With r2SCAN, we obtain for V₃GeN [#38] (no spin) a formation energy per atom of -0.81 eV per atom. With r2SCAN+rVV10, we obtain for C₄N₅S₃ [#2] a density of 2.17 g cm⁻³, a formation energy ΔE_cp relative to the most competing phases of 361 meV atom⁻¹ and a crystal binding energy relative to isolated atoms of 5.00 eV per atom. With DD-r2SCANH with spin-orbit coupling, we obtain for BeZn₃Te₄ [#215] a DD-r²SCANH E_g(min. direct) − E_g(fundamental) of 0.02 eV. With r2SCAN, we obtain for AlFe₄Ge [#156] (no spin) a density of 8.15 g cm⁻³, a crystal binding energy relative to isolated atoms of 4.03 eV per atom and an electronic density of states at the Fermi level N(E_F) of 1.49 per eV per atom. With r2SCAN, we obtain for MgHf2Ni9 [P4/mmm] a net magnetization of 0.10 μB/atom. Calculations on Sn₂K₂Se₃ [#199] with r2SCAN+rVV10 yield a cell volume per atom of 34.3 Å³/atom. With r2SCAN, we obtain for Föppl-structure Li₂O₂ a density of 2.39 g cm⁻³, a formation energy ΔE_cp relative to the most competing phases of -34 meV atom⁻¹ and a crystal binding energy relative to isolated atoms of 3.74 eV per atom. Experiment gives Li2O2 (P63/mmc) a density of 2.297 g/cm³. Calculations on Mg₂SbN₃ [#63] with HSE06+D3 yield a computed E_g (direct) of 2.82 eV and a density of 4.82 g cm⁻³. Calculations on GaSrN [#129] with r2SCAN yield a cell volume per atom of 18.7 Å³/atom. With r2SCAN+rVV10, we obtain for Tm₂SrO₄ [#62] a formation energy per atom of -3.81 eV per atom. With HSE06, we obtain for InBiS₂ [#129] a formation energy per atom of -0.30 eV per atom. Calculations on Ag₃RbGe₂ [#59] with r2SCAN yield a density of 6.06 g cm⁻³, a formation energy ΔE_cp relative to the most competing phases of 184 meV atom⁻¹, a crystal binding energy relative to isolated atoms of 2.78 eV per atom and an electronic density of states at the Fermi level N(E_F) of 0.21 per eV per atom.